Crystal; Case; Method; Remark; Valence band maximum of the slab's upper half relative to vacuum [eV]
Si(110), with one H on each top Si atom, after adsorbing 9.6 H per nm²; 1.25 nm² cell; r2SCAN+rVV10; "a rebuilt layer, which a real surface needn't reach; this method missed its lab check on level shifts"; -4.93